Simulation summary

Calculations on Hg9Zn9P2S16 (Cm, no. 8) (middle dopant pair) with LDA (remark: doubtful: it includes the strain energy of another functional's geometry) yield a pairwise interaction energy ΔE_int (positive = repulsive) of -0.219 eV. Calculations on Si6ON7 (P1, no. 1) (middle dopant pair) with PBE yield a pairwise interaction energy ΔE_int (positive = repulsive) of -1.072 eV.